Formula & Symmetry & Method & Result \\
\hline
LiTa3O8 & C2/c, monoclinic & DFT-r2SCAN & root-mean-square displacement of Li along one axis at 0 K 0.100 Å; root-mean-square displacement of Ta along one axis at 0 K 0.028 Å; root-mean-square displacement of O along one axis at 0 K 0.054 Å \\
Cs3SbS4 & Pnma & r2SCAN+rVV10 & root-mean-square displacement of Cs along one axis at 0 K 0.053 Å; root-mean-square displacement of Sb along one axis at 0 K 0.042 Å; root-mean-square displacement of S along one axis at 0 K 0.065 Å \\
rock-salt caesium iodide & - & r2SCAN+rVV10 & root-mean-square displacement of Cs along one axis at 0 K 0.055 Å; root-mean-square displacement of I along one axis at 0 K 0.056 Å \\
LaHf2F11 & Ibam, orthorhombic & DFT-r2SCAN & root-mean-square displacement of La along one axis at 0 K 0.032 Å; root-mean-square displacement of Hf along one axis at 0 K 0.028 Å; root-mean-square displacement of F along one axis at 0 K 0.069 Å \\
Zr2Ge & P-62m & DFT-r2SCAN & root-mean-square displacement of Zr along one axis at 0 K 0.035 Å; root-mean-square displacement of Ge along one axis at 0 K 0.039 Å \\
UOs2Si2 & I4/mmm & DFT-r2SCAN & root-mean-square displacement of U along one axis at 0 K 0.029 Å; root-mean-square displacement of Os along one axis at 0 K 0.027 Å; root-mean-square displacement of Si along one axis at 0 K 0.043 Å \\
calcium metagermanate wollastonite & - & DFT-r2SCAN & root-mean-square displacement of Ca along one axis at 0 K 0.048 Å; root-mean-square displacement of Ge along one axis at 0 K 0.036 Å; root-mean-square displacement of O along one axis at 0 K 0.062 Å \\
CsGdP4O12 & P2_1/c, monoclinic & DFT-r2SCAN & root-mean-square displacement of Cs along one axis at 0 K 0.047 Å; root-mean-square displacement of Gd along one axis at 0 K 0.031 Å; root-mean-square displacement of P along one axis at 0 K 0.041 Å; root-mean-square displacement of O along one axis at 0 K 0.059 Å \\
CsEuSiS4 & P2_12_12_1, orthorhombic & r2SCAN+rVV10 & root-mean-square displacement of Cs along one axis at 0 K 0.052 Å; root-mean-square displacement of Eu along one axis at 0 K 0.039 Å; root-mean-square displacement of Si along one axis at 0 K 0.050 Å; root-mean-square displacement of S along one axis at 0 K 0.056 Å \\
Cu2MnGaS4 & I-42m, tetragonal & DFT-r2SCAN & root-mean-square displacement of Cu along one axis at 0 K 0.051 Å; root-mean-square displacement of Mn along one axis at 0 K 0.049 Å; root-mean-square displacement of Ga along one axis at 0 K 0.044 Å; root-mean-square displacement of S along one axis at 0 K 0.051 Å \\
FeTi2O5 & C2/c & r2SCAN+U & root-mean-square displacement of Fe along one axis at 0 K 0.042 Å; root-mean-square displacement of Ti along one axis at 0 K 0.040 Å; root-mean-square displacement of O along one axis at 0 K 0.055 Å \\
ScGeSbO6 & P4_2nm, tetragonal & DFT-r2SCAN & root-mean-square displacement of Sc along one axis at 0 K 0.040 Å; root-mean-square displacement of Ge along one axis at 0 K 0.033 Å; root-mean-square displacement of Sb along one axis at 0 K 0.028 Å; root-mean-square displacement of O along one axis at 0 K 0.052 Å \\